First-principles data

RuAl7 [Cmmm] was studied in GGA-PBEsol, where its mean density of states in a window of roughly ±0.2 eV centred on E_F equals 0.480 states/eV per atom.

Within GGA-PBEsol, the Zr-Nb-Pd compound Zr2NbPd [P4/mmm] is found to have a mean density of states in a window of roughly ±0.2 eV centred on E_F of 0.790 states/eV per atom, a mean Fermi velocity ⟨v_F⟩ of 3.980 10⁵ m/s, a Voigt–Reuss–Hill shear modulus of 44.12 GPa, an aggregate Young's modulus Y (VRH) of 119.9 GPa, a second-order elastic constant C11 of 185.1 GPa and a second-order elastic constant C12 of 141.3 GPa.

the Hf-Mo-Au compound Hf2MoAu [Fm-3m] was studied in PBEsol+SOC, where its mean density of states in a window of roughly ±0.2 eV centred on E_F equals 0.772 states/eV per atom and its mean Fermi velocity ⟨v_F⟩ equals 4.073 10⁵ m/s.

SrCaBr2 [R-3m] (-3% uniaxial strain along [1-100]) was studied in GGA-PBEsol, where its mean density of states in a window of roughly ±0.2 eV centred on E_F equals 0.606 states/eV per atom, its mean Fermi velocity ⟨v_F⟩ equals 3.383 10⁵ m/s, its energy difference ΔE with respect to the unstrained lattice equals 1.941 meV atom⁻¹ and its tension-positive uniaxial stress equals -0.539 GPa.

Within GGA-PBEsol, the Y-Sc-Ni compound YSc2Ni3 [P4/mmm] (on the lattice of YSc2Pd3) is found to have a mean density of states in a window of roughly ±0.2 eV centred on E_F of 0.750 states/eV per atom, an unscreened plasma energy averaged over polarisation directions of 5.150 eV, an ω_p (basal plane) of 5.264 eV, a c-axis Drude plasma frequency of 4.916 eV, a direction-averaged ρλ of 9.345 10⁻¹⁶ Ω m² and an in-plane ρλ product of 9.261 10⁻¹⁶ Ω m².

Within r²SCAN, Sc3N2 (scandium nitride) [P-3m1] is found to have a mean density of states in a window of roughly ±0.2 eV centred on E_F of 0.321 states/eV per atom, an unscreened plasma energy averaged over polarisation directions of 3.274 eV, an ω_p (basal plane) of 3.860 eV, a c-axis Drude plasma frequency of 1.534 eV, a direction-averaged ρλ of 19.61 10⁻¹⁶ Ω m² and an in-plane ρλ product of 14.12 10⁻¹⁶ Ω m².

orthorhombic WP2 (+2% biaxial strain in the (001) plane, other dimensions held) was studied in GGA-PBEsol, where its mean density of states in a window of roughly ±0.2 eV centred on E_F equals 0.197 states/eV per atom, its energy difference ΔE with respect to the unstrained lattice equals 17.54 meV atom⁻¹ and its avg. in-plane stress (+ = tension) equals 9.244 GPa.

TbSBr [Pmmn] was studied in LDA (VWN) (remark: not the ground state), where its mean density of states in a window of roughly ±0.2 eV centred on E_F equals 4.877 states/eV per atom, its spin polarization near E_F equals -100 % and its largest local magnetic moment (spin contribution) equals 5.870 μ_B.

Within HSE06, the Au-Sn compound AuSn [P6/mmm] (on the lattice of CuSn) (remark: doubtful) is found to have a mean density of states in a window of roughly ±0.2 eV centred on E_F of 0.303 states/eV per atom.

Within HSE03+SOC, HfTiCSb [P-6m2] is found to have a mean density of states in a window of roughly ±0.2 eV centred on E_F of 0.482 states/eV per atom.

LiCu2Si (lithium copper silicide) [Fm-3m] (at 5 GPa) was studied in WC, where its mean density of states in a window of roughly ±0.2 eV centred on E_F equals 0.215 states/eV per atom and its mean Fermi velocity ⟨v_F⟩ equals 10.86 10⁵ m/s.

orthorhombic RuB2 (-0.5% biaxial strain in the (010) plane) was studied in HSE12, where its mean density of states in a window of roughly ±0.2 eV centred on E_F equals 0.103 states/eV per atom.